Within r²SCAN, C at the coincidence interface of Ir(111) with β-Si3N4(0001) (substituting on the most open Ir site, one solute atom per 1.60 nm², matched at 25:3 surface cells, rotated by 30°, Si3N4 strained by 3.2% and 3.2%) (remark: not checked against measurements; an idealized interface, with no sites tried inside the Si3N4; the solute relaxes over 1 Å off that site) is found to have a segregation energy relative to an interstitial site in bulk Ir (negative = favorable segregation) of -0.81 eV.

Within r²SCAN, C at the coincidence interface of Ir(111) with N-terminated wurtzite AlN(000-1) (substituting on the most open Ir site, one solute atom per 0.77 nm², matched at 4:3 surface cells, rotated by 30°, AlN strained by 1% and 1%) (remark: not checked against measurements; an idealized interface, with no sites tried inside the AlN; the solute relaxes over 1 Å off that site) is found to have a segregation energy relative to an interstitial site in bulk Ir (negative = favorable segregation) of -0.82 eV.

Within r²SCAN, nitrogen impurity at the CSL Σ3 (111)[1-10] symmetric tilt boundary in face-centred cubic iridium (1 solute atom per 0.77 nm²) (remark: this method missed its lab check) is found to have a solute trapping energy at the most stable trap site relative to an interstitial site in bulk Ir, negative if trapped of -0.08 eV.

Within PBEsol, C at the coincidence interface of Ir(111) with Ti-terminated TiN(111) (one solute atom per 1.02 nm², matched at 16:13 surface cells, rotated by 13.9°, TiN strained by 0.8% and 0.8%) (remark: not checked against measurements; an idealized interface, with no sites tried inside the TiN) is found to have a solute trapping energy at the most stable trap site relative to an interstitial site in bulk Ir, negative if trapped of -2.19 eV.

interfacial N in the Ir(111)/SiO2(0001) coincidence interface (crystalline SiO2, α-quartz structure, O-terminated) (solute on an Ir site 1.0 Å from the interface, one per 0.83 nm², 13:4 cell match, 13.9° rotation, SiO2 strain -0.4% and -0.4%) was studied in r²SCAN (remark: not checked against measurements; an idealized interface, with no sites tried inside the SiO2; the partner has distorted; the solute relaxes over 1 Å off that site), where its segregation energy relative to an interstitial site in bulk Ir (negative = favorable segregation) equals -1.15 eV.

Within RPBE, N at the coincidence interface of Ir(111) with Ti(0001) (one solute atom per 1.02 nm², matched at 16:13 surface cells, rotated by 13.9°, Ti strained by 2.7% and 2.7%) (remark: not checked against measurements; an idealized interface, with no sites tried inside the Ti; the interface's composition is only metastable; a lower structure may exist) is found to have a solute trapping energy at the most stable trap site relative to an interstitial site in bulk Ir, negative if trapped of -4.71 eV.

N at the coincidence interface of Ir(111) with N-terminated WC-type TaN(0001) (one solute per 1.02 nm² of interface, lattice-matched at 16:13 surface cells with a 13.9° twist, mismatch strain of 2.7% and 2.7% taken up by TaN) was studied in RPBE (remark: not checked against measurements; an idealized interface, with no sites tried inside the TaN), where its solute trapping energy at the most stable trap site relative to an interstitial site in bulk Ir, negative if trapped equals -1.33 eV.